Within transition-state theory on optB88-vdW//r2SCAN+rVV10 (no better than guessing on published processes), the initial uptake of pentakis(dimethylamido)tantalum after the inhibitor bis(dimethylamino)dimethylsilane (100 Pa; a layer with a one-molecule gap in each cell wherever it stays, which leaves SiOCH with none) on adsorbate-free Cu(111) against model SiOCH (methylated a-SiO2, 2.8 Si-bound CH3 and 1.4 OH per square nanometre) (precursor supplied at 10 Pa) (remark: r2SCAN+rVV10 missed its lab check on sticking probabilities; first steps on ideal surfaces, not a film's selectivity; one patch of a glass that a learned potential made; the slab may have a lower form; this approach missed its lab check on selectivity; uptake on Cu(111) may be too high) is found to have a log10 of the relative uptake rate on Cu(111) versus SiOCH at 150 °C of 0.0, a log10 of the relative uptake rate on Cu(111) versus SiOCH at 250 °C of -0.1 and a log10 of the relative uptake rate on Cu(111) versus SiOCH at 350 °C of -0.5.